DFT results

| formula | system | method | remark | ⁷⁵As isotropic hyperfine coupling constant a_iso [MHz] | axial component T of the As-75 hyperfine tensor (A∥ = a_iso + 2T) [MHz] |
|---|---|---|---|---|---|
| GaAs | pair made of B at the Ga position and H in an interstitial position, charge 0, spin 1/2, about C3v symmetry, nucleus: As with 4 Ga at 2.44 to 2.46 Å, 3.74 Å from the atom with the most spin, mean of 3 alike | PBEsol on HSE06 geometries | the isotropic part lacks core polarization; in a test radical the isotropic part was over 25% off the all-electron value | 49.0 | 9.37 |